Computed values

NaOs2O2Br6 (Immm) / optB86b-vdW / volume 23.1 Å³ per atom